First-principles data

At the PBEsol level, ordered Ba0.5Sr0.5LaF5 [I4/mmm] (remark: doubtful: the cell and its end members may not have kept one structure) shows an energy of mixing from BaLaF5 and SrLaF5 in the P4/mmm structure of 2.747 meV/atom.